First-principles data

Task: estimate the sX-LDA result for a neutral Al interstitial in trigonal AlIn3P2As2 (#156) (supercell size: 32 atoms) (remark: doubtful).
Answer: total magnetic moment per cell 0.000 μB and maximum spin magnetic moment on a single atom 0.000 μB

Q: What does DFT-PBEsol give for Y-site Pt in CrB-type YSi (6.25% Pt doping)?
A: The N(E) within ~0.4 eV of EF is 0.530 states/eV per atom.